DFT results

- SiC (P63mc), Ta on Si's site at the C core of the basal 90° Shockley partial, 4H polytype, Burgers vector 1/3⟨1-100⟩, line along ⟨11-20⟩, glide plane (0001), core structure: glide set, with the double-period reconstruction, one defect per 12.3 Å of line: r2SCAN (remark: an electronic state is unsure) shortest interatomic distance from Ta in the bulk crystal (charge state +1) 2.02 Å, Löwdin charge of Ta in the bulk, charge state +1 1.27 e